crystal & symmetry & system & theory & calculated band gap [eV] \\
\hline
C6H4F8N2O6 & P-1 & +1.6% isotropic strain within the (100) plane & evGW@r2SCAN & 10.49 \\